Compound, Space group, Case, Theory, Remark, Result
hexagonal TaN, No. 187, "WC structure, sheared on the (112̄0) plane in the [0001] direction, all other stresses zero", RPBE, past the first instability in r2SCAN, true shear stress at a shear strain of 17.5% 30.0 GPa; true shear stress at a shear strain of 21% 31.9 GPa; true shear stress at a shear strain of 23.2% 32.3 GPa; true shear stress at a shear strain of 24.5% 32.1 GPa; true shear stress at a shear strain of 26.2% 31.4 GPa; true shear stress at a shear strain of 28% 29.8 GPa
"F-covered Rh(111) at a coverage of 16.1 F atoms/nm², starting from the clean surface", -, "removal of one surface atom as RhF(g), surface area of 0.75 nm² per cell", r2SCAN+rVV10, "not checked against measurements; a rebuilt layer, which a real surface needn't reach; an upper bound; r2SCAN+rVV10's magnetism here may be an artefact", "E_rem, lowest value among the sites found, any ligands sourced from the surface 5.30 eV"
GaAs, -, "Be_Ga–Sn_Ga pair, charge 0, Cs symmetry, local vibrational mode: the 2nd highest of 3", r2SCAN meta-GGA, -, "harmonic wavenumber 476 cm-1; harmonic vibrational frequency (64-site supercell, single k-point) 489 cm-1"
Al(CH3)2 adsorbed on Al-terminated γ-TiAl(110) precovered with 3.7 CH3CH(CH3)O per nm², -, in-plane cell area 1.37 nm², optB88-vdW//rev-vdW-DF2, "the same calculation in rev-vdW-DF2 missed its lab check on clean surfaces; the layer rearranges into a higher form than its reference, and a lower one may exist; the search may have missed a lower arrangement of the layer", "formation energy (reference species: Al(s), CH₄(g), H₂(g)) -0.06 eV"